DFT results

crystal, symmetry, theory, computed band gap [eV]
CdMn5Cl12, C2/m, DFT-HSE06, 4.72
InRhBaGe, P4/nmm, DFT-HSE06, 0.00
FeK3S3, P21/c, r2SCAN+rVV10, 1.70
PtRhNb2, P4/mmm, DFT-r2SCAN, 0.00
CdAg2Cs3F9, P-3m1, DFT-HSE06, 0.41
VCuAgO4, I-4, DFT-HSE06, 2.36
Pa2Mn3O8, C2/m, DFT-HSE06, 2.60
AuHF6, C2, DFT-HSE06, 3.55
CsLiFe2I8, P-3, DFT-HSE06, 2.24
ZrRbCs2Cl6, R-3m, DFT-HSE06, 1.50
Ba6AsTe2At3, C2/m, r2SCAN+rVV10, 0.00
AuCuK2I6, I4/mmm, r2SCAN+rVV10, 0.51
Os2Tl5Br12, P-1, r2SCAN+rVV10, 0.00
Ti2N2S, P-3m1, DFT-r2SCAN, 0.00
spinel MgLu2Se4, -, DFT-HSE06, 2.27
PdNb2Se2S4, C2/m, DFT-HSE06, 0.11